| Crystal | Symmetry | System | measured | Theory | Work function φ [eV] |
|---|---|---|---|---|---|
| (110) tetragonal SnSrP surface | P4/nmm, no. 129 | SnSrP termination above SnSrP | - | r²SCAN+rVV10 | 3.65 |
| (012) monoclinic FeMnB2 surface | P21/m, no. 11 | 2 B termination above MnFe | - | r2SCAN meta-GGA | 4.85 |
| (110) tetragonal NiBaS2 surface | P4/nmm, no. 129 | half a layer of S termination above BaNiS | - | r2SCAN meta-GGA | 4.65 |
| (010) monoclinic SnGa3Pt2Ca2 surface | Cm, no. 8 | SnGa3Pt2Ca2 termination above SnGa3Pt2Ca2 | - | r2SCAN meta-GGA | 3.99 |
| (100) cubic Be5Fe surface | F-43m, no. 216 | Be termination above 2 Be | - | r2SCAN meta-GGA | 4.85 |
| (110) tetragonal Pd21Ge8 surface | I41/a, no. 88 | Pd termination above Ge | - | r2SCAN meta-GGA | 4.60 |
| (10-11) rhombohedral Cu3NiMg2 surface | R-3m, no. 166 | half a layer of Mg termination above NiCu2 | - | r2SCAN meta-GGA | 3.74 |
| (111) full-Heusler AlMnCo2 surface | - | half a layer of Mn termination above Co | - | r2SCAN meta-GGA | 4.14 |
| Sr3Ni4Ge4 | Immm | (100) surface, ending in Sr3Ni4Ge4 over Sr3Ni4Ge4 | - | r2SCAN meta-GGA | 3.38 |
| (110) tetragonal Hf3Si2 surface | P4/mbm, no. 127 | Hf termination above 2 Hf | - | r2SCAN meta-GGA | 4.07 |
| (110) tetragonal Sc2Sb surface | P4/nmm, no. 129 | ScSb termination above Sc | - | r2SCAN meta-GGA | 3.73 |
| (100) orthorhombic IrSnCuS4 surface | Imma, no. 74 | half a layer of Sn termination above S | - | r2SCAN meta-GGA | 5.17 |
| (0001) hexagonal Ga3Pd2Y surface | P6/mmm, no. 191 | 3 Ga termination above YPd2 | - | r2SCAN meta-GGA | 4.94 |
| YNiSn | P-62m | (0001) surface, ending in Y3Ni over Ni2Sn3 | - | r2SCAN meta-GGA | 3.04 |
| (110) orthorhombic V surface | Pmma, no. 51 | half a layer of V termination above V | V (Im-3m): work function 4.3 eV (bulk) | r2SCAN meta-GGA | 4.16 |
| L12 ZrIr3 | Pm-3m | (100) surface, ending in ZrIr over 2 Ir | - | r2SCAN meta-GGA | 4.69 |
| (0001) rhombohedral GaNb2C surface | R3m, no. 160 | Ga termination above Nb and C | - | r2SCAN meta-GGA | 4.31 |
| (010) orthorhombic AlLa4Si3 surface | Pmm2, no. 25 | La2Si2 termination above La2AlSi | - | r2SCAN meta-GGA | 3.08 |
| (101) tetragonal PdCr3N surface | P-4m2, no. 115 | half a layer of Cr termination above CrPdN | - | r2SCAN meta-GGA | 3.57 |
| (10-10) hexagonal Fe3Mn surface | P63/mmc, no. 194 | MnFe termination above 2 Fe | - | r2SCAN meta-GGA | 4.42 |
| (211) quadruple perovskite Mn4Cu3YO12 surface | - | O termination above YMn (out of YCuMn2), O, O and O | - | r2SCAN meta-GGA | 5.30 |
| Sm3Os | Pnma | (010) surface, ending in Sm over SmOs | - | r2SCAN meta-GGA | 2.65 |
| (101) kesterite-type ZnCu2GeTe4 surface | - | Te termination above Zn | - | r²SCAN+rVV10 | 5.08 |
| Pt5ZnP | P4/mmm | (100) surface, ending in Pt2Zn over Pt3P | - | r2SCAN meta-GGA | 4.89 |
| (001) orthorhombic Ga3Co2Ca surface | Cmcm, no. 63 | half a layer of Co termination above CaGa3 | - | r2SCAN meta-GGA | 3.57 |
| (001) tetragonal ZrSiSe surface | P4/nmm, no. 129 | Se termination above Zr | - | r2SCAN meta-GGA | 4.85 |
| (10-10) hexagonal ZnMgLa surface | P-62m, no. 189 | La termination above Zn | - | r2SCAN meta-GGA | 2.75 |
| (001) orthorhombic Sn3Ga2La3 surface | Cmcm, no. 63 | half a layer of Ga termination above LaSn3 | - | r2SCAN meta-GGA | 3.98 |
| (111) MgCu2-type Al2Lu surface | - | Lu termination above Al | - | r2SCAN meta-GGA | 3.44 |
| (101) orthorhombic RhYGe surface | Pnma, no. 62 | Y2Ge termination above Rh | - | r2SCAN meta-GGA | 2.96 |
| Ti2GeSi3 | C2221 | (001) surface, ending in TiSi2 over TiGeSi | - | r2SCAN meta-GGA | 3.71 |
| Ni3S2 | R32 | (11-20) surface, ending in half a plane of Ni over 2 Ni | - | r2SCAN meta-GGA | 4.66 |